Simulation summary

## 2H-MoSe$_{2}$, Ba atom occupying a Mo lattice site
r²SCAN+rVV10 results
Bader charge of the Ba atom (defect charge +1): 1.17 e

## BaF2(111), top Ba atom (originally bonded to 7 F) carrying 2 OCH3 (the surface has 2 F fewer), 1.48 nm² cell
r²SCAN+rVV10 results
Bader charge of the Ba atom: 1.69 e
total Bader charge of the ligands: -1.64 e
outward displacement of the Ba atom: 0.00 Å
length of the Ba atom's shortest bond to the surface: 2.64 Å
number of the Ba atom's remaining bonds to the surface: 5